{"compound": "cesium chloride", "space_group": "Fm-3m, cubic", "system": "fixed RbCl cell", "method": "GW (G0W0@PBE)", "computed smallest direct gap [eV]": 7.677, "observed": "unstrained CsCl (CsCl type, Pm-3m): band gap 8.3 eV (mostly low-temperature values)"}
{"compound": "MgZnSe2", "space_group": "Cmmm", "method": "HSE", "computed smallest direct gap [eV]": 2.822}